Calculated properties

SrCeO3 in the ilmenite (FeTiO3-type) structure, relaxed to zero stress, R-3 symmetry | r2SCAN+rVV10 (remark: not checked against measurements; the ilmenite-type cell's phonons weren't tested) | min(a, b, c) 6.067 Å | median of the lattice constants a, b and c 6.067 Å | max(a, b, c) 15.653 Å | formula-unit volume 83.15 Å^3 | maximum deviation of the atoms from their ideal crystallographic positions 0.10 Å
PbZrO3 (defect pyrochlore), stress-free, space group Ima2 | r2SCAN+rVV10 (remark: not checked against measurements; the defect-pyrochlore cell's phonons weren't tested) | min(a, b, c) 10.934 Å | median of the lattice constants a, b and c 10.934 Å | max(a, b, c) 11.191 Å | formula-unit volume 83.61 Å^3 | maximum deviation of the atoms from their ideal crystallographic positions 2.16 Å
brookite-type TiO2 in which tin replaces 1 of the titanium atoms in 8 formula units, sp. gr. P1, zero external stress | r2SCAN+rVV10 (remark: not checked against measurements; the brookite cell's phonons weren't tested) | min(a, b, c) 5.172 Å | median of the lattice constants a, b and c 5.476 Å | max(a, b, c) 9.235 Å | formula-unit volume 32.69 Å^3 | maximum deviation of the atoms from their ideal crystallographic positions 0.11 Å
α-PbO2-type TiO2 supercell (16 formula units) containing 2 Al on the Ti sublattice and 1 oxygen vacancy, space group P1, single quasi-random configuration, relaxed stress-free cell | r2SCAN+rVV10 (remark: not checked against measurements; the α-PbO2-type cell's phonons weren't tested) | min(a, b, c) 4.517 Å | median of the lattice constants a, b and c 4.882 Å | max(a, b, c) 5.465 Å | formula-unit volume 30.12 Å^3 | maximum deviation of the atoms from their ideal crystallographic positions 0.36 Å
brookite TiO2 with 1 Mg substituting for Ti and 1 O vacancy per 16 formula units, most stable of the configurations tested, unstressed, P1 space group | r2SCAN+rVV10 (remark: not checked against measurements; the brookite cell's phonons weren't tested) | min(a, b, c) 5.149 Å | median of the lattice constants a, b and c 5.446 Å | max(a, b, c) 9.171 Å | formula-unit volume 32.15 Å^3 | maximum deviation of the atoms from their ideal crystallographic positions 0.25 Å
TiO2 in the anatase structure with Ti-site substitution of 1 Si per 8 f.u., relaxed to zero stress, P-42m symmetry | r2SCAN+rVV10 (remark: not checked against measurements) | min(a, b, c) 3.731 Å | median of the lattice constants a, b and c 3.731 Å | max(a, b, c) 9.452 Å | formula-unit volume 32.90 Å^3 | maximum deviation of the atoms from their ideal crystallographic positions 0.19 Å
anatase TiO2 with 1 La for Ti and 1 P for Ti in 8 formula units, lowest arrangement found, stress-free, space group P1 | r2SCAN+rVV10 (remark: not checked against measurements; the anatase cell is probably only metastable; the anatase cell is partly reconstructed) | min(a, b, c) 3.824 Å | median of the lattice constants a, b and c 3.873 Å | max(a, b, c) 10.255 Å | formula-unit volume 37.75 Å^3 | maximum deviation of the atoms from their ideal crystallographic positions 1.65 Å
TiO2 in the anatase structure with Ti-site substitution of 1 Zr per 8 f.u., relaxed to zero stress, P-42m symmetry | r2SCAN+rVV10 (remark: not checked against measurements) | min(a, b, c) 3.801 Å | median of the lattice constants a, b and c 3.801 Å | max(a, b, c) 9.701 Å | formula-unit volume 35.04 Å^3 | maximum deviation of the atoms from their ideal crystallographic positions 0.12 Å
TiO2 in the anatase structure with Ti-site substitution of 6 Hf per 8 f.u., space group C2/m, single quasi-random configuration, relaxed stress-free cell | r2SCAN+rVV10 (remark: not checked against measurements) | min(a, b, c) 3.932 Å | median of the lattice constants a, b and c 3.934 Å | max(a, b, c) 10.282 Å | formula-unit volume 39.76 Å^3 | maximum deviation of the atoms from their ideal crystallographic positions 0.17 Å
TiO2 in the anatase structure with Ti-site substitution of 6 Sn per 8 f.u., space group C2/m, single quasi-random configuration, relaxed stress-free cell | r2SCAN+rVV10 (remark: not checked against measurements) | min(a, b, c) 3.919 Å | median of the lattice constants a, b and c 3.935 Å | max(a, b, c) 10.133 Å | formula-unit volume 39.07 Å^3 | maximum deviation of the atoms from their ideal crystallographic positions 0.14 Å
4H hexagonal TbScO3, stress-free, space group P31c | r2SCAN+rVV10 (remark: not checked against measurements; the 4H hexagonal cell's phonons weren't tested) | min(a, b, c) 5.541 Å | median of the lattice constants a, b and c 5.541 Å | max(a, b, c) 9.986 Å | formula-unit volume 66.37 Å^3 | maximum deviation of the atoms from their ideal crystallographic positions 1.13 Å
α-PbO2-type TiO2 with 1 La for Ti and 1 Cl for O in 8 formula units, lowest arrangement found, stress-free, space group P1 | r2SCAN+rVV10 (remark: not checked against measurements; the α-PbO2-type cell is partly reconstructed; the α-PbO2-type cell's phonons weren't tested) | min(a, b, c) 4.884 Å | median of the lattice constants a, b and c 5.012 Å | max(a, b, c) 5.666 Å | formula-unit volume 34.52 Å^3 | maximum deviation of the atoms from their ideal crystallographic positions 0.95 Å